First-principles data

We ran r2SCAN ΔSCF on r2SCAN+rVV10 geometries on a C atom (in C14H16Ru; bonded to 2 C and Ru, and to Ru of the surface) of reacted Ru(EtCp)2 (split into C14H16Ru (on Ru) and 2 × H (on Ru)) on bare Ru(0001) (coverage 0.99 per nm²) (remark: its lab check passed, but had no case like this; other products may be lower) and found that its carbon 1s electron binding energy below the Fermi level after calibration against a single experimental peak is 284.12 eV.

When the etch step *AlCl + *Cl → AlCl2(g) (the Al is an adatom, and takes Cl from the terrace) on RuAl(110) surface carrying 4.0 Cl atoms per nm² on its terrace (1.00 nm² cell) is calculated with r2SCAN+rVV10 (remark: r2SCAN+rVV10's magnetism here may be an artefact), the Bader charge of the reacting Ru atom in the activated complex is -1.43 e and the Bader charge of the reacting Cl atom in the activated complex is -0.69 e.